Simulation summary

A surface Si atom (bonded to 4 Ni and Si, and to Ge of the adsorbate; 0.1 Å above the adsorbate-free surface's top heavy atom) beside reacted GeH4 (split into GeH3 (on Ni and Si) and H (on Si)) on bare NiSi(010), in the setting Pnma, whose b is the shortest axis (coverage 0.89 per nm²) was studied in r²SCAN+rVV10 (remark: the thin slab distorts; the surface is metastable, as it has a lower form; other products may be lower), where its shortest Si–Ni bond length equals 2.27 angstrom, its Si-Ni bond length (max) equals 2.65 angstrom, its silicon–silicon bond length equals 2.48 angstrom and its Si–Ge(ads) bond length equals 2.38 angstrom.